DFT results

According to r²SCAN + spin-orbit coupling, K3Tl3PbO8 in R-3m has an energy separation of the spin-split valence bands of 0.00 meV, a linear spin-splitting coefficient for holes of 0.00 eV Å, a spin-splitting energy ΔE (CB) of 0.00 meV and a conduction-band spin-splitting coefficient α of 0.00 eV Å.
According to r²SCAN + spin-orbit coupling, KPO2NH in R-3 has an energy separation of the spin-split valence bands of 0.00 meV, a linear spin-splitting coefficient for holes of 0.00 eV Å, a spin-splitting energy ΔE (CB) of 0.00 meV and a conduction-band spin-splitting coefficient α of 0.00 eV Å.
At the r²SCAN + spin-orbit coupling level, orthorhombic Ba1 Ga2 Se2 Te2 in Cccm shows an energy separation of the spin-split valence bands of 0.00 meV, a linear spin-splitting coefficient for holes of 0.00 eV Å, a spin-splitting energy ΔE (CB) of 0.00 meV and a conduction-band spin-splitting coefficient α of 0.00 eV Å.
At the r²SCAN + spin-orbit coupling level, orthorhombic Be1 Cl2 H12 N4 in Pna21 shows an energy separation of the spin-split valence bands of 0.00 meV and a spin-splitting energy ΔE (CB) of 0.00 meV.
According to r²SCAN + spin-orbit coupling, monoclinic ordered LiBr0.2Cl0.8 in C2/m has an energy separation of the spin-split valence bands of 0.00 meV, a linear spin-splitting coefficient for holes of 0.00 eV Å, a spin-splitting energy ΔE (CB) of 0.00 meV and a conduction-band spin-splitting coefficient α of 0.00 eV Å.
At the r²SCAN + spin-orbit coupling level, monoclinic Ba2 Br5 Cs1 in P21/c shows an energy separation of the spin-split valence bands of 0.00 meV, a linear spin-splitting coefficient for holes of 0.00 eV Å, a spin-splitting energy ΔE (CB) of 0.00 meV and a conduction-band spin-splitting coefficient α of 0.00 eV Å.
At the r²SCAN + spin-orbit coupling level, rhombohedral Fr2 Ge1 O12 Te3 in R-3m shows an energy separation of the spin-split valence bands of 0.00 meV, a linear spin-splitting coefficient for holes of 0.00 eV Å, a spin-splitting energy ΔE (CB) of 0.00 meV and a conduction-band spin-splitting coefficient α of 0.00 eV Å.
According to r²SCAN + spin-orbit coupling, triclinic Sn4 Sr1 Te6 in P1 has an energy separation of the spin-split valence bands of 83 meV and a spin-splitting energy ΔE (CB) of 70 meV.